We ran r2SCAN+U on W17O47 (No. 10) and found that its density is 7.42 g cm⁻³, its formation energy with respect to competing phases is -10 meV atom⁻¹ and its density of states at the Fermi level is 0.06 per eV per atom.

When monoclinic rubidium tantalate (No. 12) is calculated with r2SCAN, the electron polaron level depth (E_CBM − ε_pol) is 1.19 eV and the EST (electron) is 0.36 eV.

When Bi at the Se position in CdZn2Se3 (No. 9) is calculated with the study of a defect (r2SCAN+rVV10, against HSE06's band edges), the formation energy of the defect with the Fermi level at mid-gap, under growth conditions that favour it is 1.65 eV.

We ran r2SCAN on a (100) slab of Cu4Al4MoO4(SO4)7 (No. 8) and found that its surface energy σ is 0.38 J m⁻².

When Sr3Ga2O6 (No. 167) is calculated with r2SCAN+U, the shear modulus of elasticity is 37 GPa and the modulus of elasticity is 98 GPa.

We ran r2SCAN on Sr10Fe10O29 (No. 47) and found that its average volume per atom is 11.6 Å³ per atom.

We ran PBEsol on tetragonal lead(II) titanate and found that its net magnetic moment μ is 0.00 Bohr magnetons per atom.

We ran r2SCAN on Y4TaN5 (No. 79) and found that its E_f is -1.78 eV per atom.